First-principles data

Within MACE-MPA-0 (machine-learned potential), Pd3In intermetallic (Pm-3m) (-0.75% isotropic strain within the (111) plane) is found to have an energy relative to the unstrained cell of 1.297 meV/atom and a mean in-plane stress, positive in tension of -1.676 GPa.

Within HISS, PbSnTe2 (R3m) (+2.4% uniaxial strain along [1-100]) is found to have a calculated smallest direct gap of 1.496 eV, an energy relative to the unstrained cell of 2.385 meV/atom and a uniaxial stress, positive in tension of 0.908 GPa.

Within B1WC, the cadmium tin chloride CdSnCl6 (R-3) is found to have a calculated smallest direct gap of 3.322 eV.

the lanthanum titanium carbide LaTiC (Pmmn) was studied in PET-OMat-S (machine-learned potential), where its shear modulus (Hill average) equals 38.33 GPa, its Young's modulus (Hill average) equals 91.93 GPa, its Poisson's ratio (Hill average) equals 0.199, its longitudinal speed of sound in a polycrystal equals 4.424 km/s, its transverse speed of sound in a polycrystal equals 2.712 km/s and its elastic Debye temperature equals 322.5 K.

Within vdW-DF-cx, C4HfNbSi2 (P3m1) is found to have a density of states within about 0.2 eV of the Fermi level of 0.381 states/eV per atom.

CaPbScIn intermetallic (F-43m) was studied in MS2, where its volume equals 26 Å³ per atom.

Within PBEsol0, Al3As2P (I-4m2) (+0.8% isotropic strain within the (110) plane) is found to have a calculated band gap of 2.7 eV.

Within rSCAN, NbRhCo2 intermetallic (P4/mmm) is found to have an energy of formation of -0.2 eV per atom.

Within HSE06, SrMgCu2Hg2 intermetallic (P-3m1) is found to have a density of states within about 0.2 eV of the Fermi level of 0.346 states/eV per atom, a shear modulus (Hill average) of 19.84 GPa, a Young's modulus (Hill average) of 52.61 GPa, an elastic constant C11 of 97.23 GPa, an elastic constant C12 of 53.38 GPa and an elastic constant C13 of 26.80 GPa.

GeMgS4Tl2 (I-42m) was studied in r2SCAN, where its density equals 5.341 g/cm³, its mean distance to the nearest neighbour equals 2.506 Å, its lattice constant a equals 7.861 Å, its lattice constant c equals 6.378 Å and its mean distance from the Mg site to its 4 nearest neighbours equals 2.486 Å.

the cadmium indium nitride Cd2InN (R-3m) was studied in HSE06, where its density of states within about 0.2 eV of the Fermi level equals 0.249 states/eV per atom and its mean Fermi velocity equals 6.786 10⁵ m/s.

Gd2Ni2Sn intermetallic (Immm) was studied in PBEsol, where its calculated band gap equals 0.0 eV.